Simulation summary

DFT-r2SCAN gives MgHg2Te3 (space group I-4m2) a lowest Γ-point phonon frequency excluding acoustic modes (imaginary reported as negative) of 19.63 cm^-1.